First-principles data

| compound | system | method | remark | quadrupole coupling C_Q of ¹⁷O [MHz] | field-gradient asymmetry η |
|---|---|---|---|---|---|
| a-InGaZnO4 | O atom (bonded to 1 In, 1 Ga and 1 Zn; 1.78 Å from the defect) at interstitial H (charge +1; as a hydroxyl; nearest metals Zn at 2.3 Å, Ga at 2.4 Å, Zn at 2.8 Å, In at 3.0 Å and Ga at 3.1 Å) | r2SCAN | such values missed their lab check; a learned potential made the glass; the structure isn't a minimum in HSE06; includes a lasting rearrangement of the glass | 3.02 | 0.09 |